DFT results

LiInSe2 (I4_1/amd, No. 141) was studied in r²SCAN, where its formation energy equals -1.0 eV/atom.
VW2CN2 (C2, No. 5) was studied in HSE, where its formation energy equals -0.6 eV/atom.